First-principles data

Q: What does DFT-PBEsol give for Ca5Ir3S12 in P-62m?
A: The cell volume per atom is 19.5 Å³ per atom.

Task: estimate the DFT-r2SCAN result for ZnInGa in P$\bar{1}$.
Answer: cell volume per atom 19.7 Å³ per atom